Computed values

formula  case  theory  remark  molecular adsorption energy (negative if bound) [eV]
pristine (100) surface of TiN  ZrCl4 adsorbed, 1.16 nm² of surface per supercell  rev-vdW-DF2//r²SCAN+rVV10  not checked against measurements  -3.38